{"compound": "bulk GaSb (F-43m) in which S substitutes for 6.25% of the Sb (N_S = 1.1×10²¹ cm⁻³)", "system": "regular array of uncharged dopant atoms, r2SCAN+rVV10-optimized cell of the undoped host, spin-orbit effects omitted", "method": "LAK on r²SCAN geometries", "remark": "not checked against measurements", "number of free electrons per dopant": 1}
{"compound": "Sb-doped In2O3 (Ia-3, 9.5×10²⁰ cm⁻³, 3.12% of In sites substituted)", "system": "neutral dopant in a periodic supercell, site coordinated by 6 O, undoped r2SCAN lattice parameters, site symmetry -3, without SOC", "method": "TASK on r²SCAN geometries", "remark": "not checked against measurements; another form is close in energy, and other methods may prefer it", "number of free electrons per dopant": 2}
{"compound": "ZnTe (F-43m) with I on 3.12% of the Te sites (5.6×10²⁰ cm⁻³)", "system": "periodic array of neutral dopants, at the undoped r2SCAN+rVV10 lattice, no spin-orbit coupling", "method": "r2SCAN meta-GGA", "remark": "not checked against measurements", "number of free electrons per dopant": 1}
{"compound": "Si-doped AlP (F-43m, 3.8×10²⁰ cm⁻³, 1.56% of Al sites substituted)", "system": "without spin-orbit coupling, periodic arrangement of neutral dopant atoms, undoped bulk r2SCAN cell dimensions", "method": "LAK on r²SCAN geometries", "remark": "not checked against measurements", "number of free electrons per dopant": 1}
{"compound": "cubic BN (F-43m) with Ge on 3.12% of the B sites (2.7×10²¹ cm⁻³)", "system": "periodic array of neutral dopants, at the undoped r2SCAN lattice, no spin-orbit coupling", "method": "TASK on r²SCAN geometries", "remark": "not checked against measurements", "number of free electrons per dopant": 1}
{"compound": "P-4m2 InAlP2 doped with 6.8×10^20 cm^-3 Se on P sites (3.12% substitution)", "system": "ordered alloy supercell, periodic charge-neutral doping, pristine r2SCAN lattice constants, SOC not included", "method": "HSE06 on r²SCAN geometries", "remark": "not checked against measurements", "number of free electrons per dopant": 1, "theoretical band gap of the undoped host [eV]": 2.267}
{"compound": "Si3Ge (space group P-4m2) in which Sb replaces 1.04% of the Si atoms (3.8×10²⁰ cm⁻³)", "system": "ordered alloy, charge-neutral dopants repeated periodically, Si_2Ge_2-coordinated site, cell at the pristine-host r2SCAN lattice, site symmetry mm2 (C2v), spin-orbit omitted", "method": "HSE06 on r²SCAN geometries", "remark": "not checked against measurements; another form is close in energy, and other methods may prefer it", "number of free electrons per dopant": 1}
{"compound": "anatase TiO2 (I41/amd) with F/(F+O) = 0.781% (4.6×10²⁰ cm⁻³)", "system": "without spin-orbit coupling, periodic arrangement of neutral dopant atoms, undoped bulk r2SCAN cell dimensions", "method": "LAK on r²SCAN geometries", "remark": "not checked against measurements", "number of free electrons per dopant": 1}
{"compound": "MgZnO2, Pmc2₁ phase, with 6.25% of Mg replaced by Ce (1.3 × 10^21 cm^-3)", "system": "ordered alloy supercell, periodic charge-neutral doping, pristine r2SCAN lattice constants, SOC not included", "method": "r2SCAN meta-GGA", "remark": "not checked against measurements; one dopant per cell can't show mixed charge states; dopant states pin the Fermi level, so the carrier count is an estimate", "number of free electrons per dopant": 0.85}
{"compound": "InGaZnO4 (space group R3m) doped with 1.4×10²¹ cm⁻³ As on 11.1% of the Zn sites", "system": "crystal whose Ga and Zn sit in distinct layers, charge-neutral dopants in a periodic supercell, lattice of the undoped host from r2SCAN, local symmetry 1, spin-orbit omitted", "method": "HSE06 on r²SCAN geometries", "remark": "not checked against measurements; another form is close in energy, and other methods may prefer it; one dopant per cell can't show mixed charge states", "number of free electrons per dopant": 1}
{"compound": "GaN (P63mc) with Hf on 1.39% of the Ga sites (6.1×10²⁰ cm⁻³)", "system": "periodic array of neutral dopants, at the undoped r2SCAN lattice, no spin-orbit coupling", "method": "r2SCAN meta-GGA", "remark": "not checked against measurements", "number of free electrons per dopant": 1}
{"compound": "ZnO (P63mc) at a doping level of 2.6×10²¹ cm⁻³ (6.25% substitution of Zn by Bi)", "system": "without spin-orbit coupling, periodic arrangement of neutral dopant atoms, undoped bulk r2SCAN cell dimensions", "method": "HSE06 on r²SCAN geometries", "remark": "not checked against measurements; one dopant per cell can't show mixed charge states", "number of free electrons per dopant": 1}
{"compound": "InSb (F-43m) with Se on 1.56% of the Sb sites (2.3×10²⁰ cm⁻³)", "system": "periodic array of neutral dopants, at the undoped r2SCAN+rVV10 lattice, no spin-orbit coupling", "method": "LAK on r²SCAN geometries", "remark": "not checked against measurements", "number of free electrons per dopant": 1}
{"compound": "bulk BAs (F-43m) in which S substitutes for 6.25% of the As (N_S = 2.3×10²¹ cm⁻³)", "system": "without spin-orbit coupling, periodic arrangement of neutral dopant atoms, undoped bulk r2SCAN cell dimensions", "method": "HSE06 on r²SCAN geometries", "remark": "not checked against measurements", "number of free electrons per dopant": 1, "theoretical band gap of the undoped host [eV]": 1.820}
{"compound": "bulk AlAs (F-43m) in which Te substitutes for 6.25% of the As (N_Te = 1.4×10²¹ cm⁻³)", "system": "without spin-orbit coupling, periodic arrangement of neutral dopant atoms, undoped bulk r2SCAN cell dimensions", "method": "TASK on r²SCAN geometries", "remark": "not checked against measurements", "number of free electrons per dopant": 1}
{"compound": "Zr-doped InAs (F-43m, 5.6×10²⁰ cm⁻³, 3.12% of In sites substituted)", "system": "periodic array of neutral dopants, at the undoped r2SCAN+rVV10 lattice, site symmetry 222, no spin-orbit coupling", "method": "r2SCAN meta-GGA", "remark": "not checked against measurements; another form is close in energy, and other methods may prefer it; one dopant per cell can't show mixed charge states; dopant states pin the Fermi level, so the carrier count is an estimate", "number of free electrons per dopant": 0.16}
{"compound": "bulk GaSb (F-43m) in which Ge substitutes for 6.25% of the Ga (N_Ge = 1.1×10²¹ cm⁻³)", "system": "regular array of uncharged dopant atoms, r2SCAN+rVV10-optimized cell of the undoped host, spin-orbit effects omitted", "method": "HSE06 on r²SCAN geometries", "remark": "not checked against measurements", "number of free electrons per dopant": 1, "theoretical band gap of the undoped host [eV]": 0.838}
{"compound": "crystalline InGaZnO4 (R3m) containing 4.9×10²⁰ cm⁻³ of substitutional Ti on 4% of the Zn positions", "system": "crystalline, Ga and Zn in distinct layers, ordered neutral dopants, lattice constants fixed at pristine r2SCAN values, SOC neglected", "method": "LAK on r²SCAN geometries", "remark": "not checked against measurements", "number of free electrons per dopant": 2}
{"compound": "InGaZnO4 (R3m) with Br on 1.56% of the O sites (7.7×10²⁰ cm⁻³)", "system": "crystal with Ga and Zn in separate layers, periodic array of neutral dopants, site beside 1 Ga and 3 Zn, at the undoped r2SCAN lattice, no spin-orbit coupling", "method": "r2SCAN meta-GGA", "remark": "not checked against measurements", "number of free electrons per dopant": 1}
{"compound": "ZnO (P63mc) with Ti on 6.25% of the Zn sites (2.6×10²¹ cm⁻³)", "system": "periodic array of neutral dopants, at the undoped r2SCAN lattice, site symmetry m, no spin-orbit coupling", "method": "r2SCAN meta-GGA", "remark": "not checked against measurements; another form is close in energy, and other methods may prefer it; one dopant per cell can't show mixed charge states", "number of free electrons per dopant": 1}
{"compound": "bulk BP (F-43m) in which C substitutes for 6.25% of the B (N_C = 2.7×10²¹ cm⁻³)", "system": "without spin-orbit coupling, periodic arrangement of neutral dopant atoms, undoped bulk r2SCAN cell dimensions", "method": "LAK on r²SCAN geometries", "remark": "not checked against measurements", "number of free electrons per dopant": 1}
{"compound": "Se-doped AlAs (F-43m, 6.8×10²⁰ cm⁻³, 3.12% of As sites substituted)", "system": "without spin-orbit coupling, periodic arrangement of neutral dopant atoms, undoped bulk r2SCAN cell dimensions", "method": "HSE06 on r²SCAN geometries", "remark": "not checked against measurements", "number of free electrons per dopant": 1, "theoretical band gap of the undoped host [eV]": 2.086}
{"compound": "Se-doped AlAs (F-43m, 3.4×10²⁰ cm⁻³, 1.56% of As sites substituted)", "system": "without spin-orbit coupling, periodic arrangement of neutral dopant atoms, undoped bulk r2SCAN cell dimensions", "method": "HSE06 on r²SCAN geometries", "remark": "not checked against measurements", "number of free electrons per dopant": 1, "theoretical band gap of the undoped host [eV]": 2.086}
{"compound": "InN (P63mc) at a doping level of 2.0×10²¹ cm⁻³ (6.25% substitution of N by Se)", "system": "without spin-orbit coupling, periodic arrangement of neutral dopant atoms, undoped bulk r2SCAN cell dimensions", "method": "HSE06 on r²SCAN geometries", "remark": "not checked against measurements", "number of free electrons per dopant": 1, "theoretical band gap of the undoped host [eV]": 0.668}
{"compound": "cubic SrTiO3 (Pm-3m) containing 2.1×10²¹ cm⁻³ substitutional Ta on Ti sites (12.5% site fraction)", "system": "without spin-orbit coupling, periodic arrangement of neutral dopant atoms, undoped bulk r2SCAN cell dimensions", "method": "LAK on r²SCAN geometries", "remark": "not checked against measurements; forms that distort the whole host were lower", "number of free electrons per dopant": 1}
{"compound": "MgZnO2 (Pmc21) with Ce on 12.5% of the Mg sites (2.6×10²¹ cm⁻³)", "system": "ordered alloy, periodic array of neutral dopants, at the undoped r2SCAN lattice, no spin-orbit coupling", "method": "r2SCAN meta-GGA", "remark": "not checked against measurements; one dopant per cell can't show mixed charge states", "number of free electrons per dopant": 1}
{"compound": "Te-doped GaP (F-43m, 7.7×10²⁰ cm⁻³, 3.12% of P sites substituted)", "system": "without spin-orbit coupling, periodic arrangement of neutral dopant atoms, undoped bulk r2SCAN cell dimensions", "method": "LAK on r²SCAN geometries", "remark": "not checked against measurements", "number of free electrons per dopant": 1}
{"compound": "Cl-doped CdTe (F-43m, 2.3×10²⁰ cm⁻³, 1.56% of Te sites substituted)", "system": "regular array of uncharged dopant atoms, r2SCAN+rVV10-optimized cell of the undoped host, spin-orbit effects omitted", "method": "TASK on r²SCAN geometries", "remark": "not checked against measurements", "number of free electrons per dopant": 1}
{"compound": "In2O3 (Ia-3) at a substitutional P doping level of 1.9×10²¹/cm³ (6.25% of In positions)", "system": "neutral dopant in a periodic supercell, site coordinated by 6 O, undoped r2SCAN lattice parameters, site symmetry 2, without SOC", "method": "r2SCAN meta-GGA", "remark": "not checked against measurements; the host is distorted throughout the cell; one dopant per cell can't show mixed charge states", "number of free electrons per dopant": 2}